Calculated properties

Cd2PCl2 (space group C2/m, #12) / DFT-PBEsol / electron band mass: 0.34 m0
LaInSe2 (space group R3m, #160) / DFT (r2SCAN) / electron band mass: 1.06 m0
Ga2AlPAs2 (space group I-4m2, #119) / SCAN+rVV10 (remark: doubtful) / electron band mass: 0.10 m0
CdHg2SeTe2 (space group I-4m2, #119) / hybrid DFT (HSE06) / electron band mass: 0.03 m0
yttrium niobate (space group P2/c, #13) / DFT (r2SCAN) / electron band mass: 1.99 m0
AuSbS2 (space group P-1, #2) / OFR2 (remark: doubtful) / electron band mass: 0.38 m0
SnSiS4 (space group I-4) / mTASK / electron band mass: 1.24 m0
MgCdNb2S7 (space group C2, #5) / MS1 / electron band mass: 0.55 m0
Pb2SnSSe2 (space group Imm2, #44) / HISS / electron band mass: 0.14 m0
Zn5S2SeTe2 (space group Cm, #8) / DFT (LDA) / electron band mass: 0.10 m0
Al3GaS4F4 (space group P3m1, #156) / r²SCAN+D3(BJ) / electron band mass: 0.37 m0
KHgBiBr3Cl3 (space group P1) / DFT (LDA) / electron band mass: 0.74 m0